| formula | symmetry | functional | compression modulus [GPa] |
|---|---|---|---|
| Al<sub>2</sub>CO | P-4m2, tetragonal | PET-OMat-S (machine-learned potential) | 150 |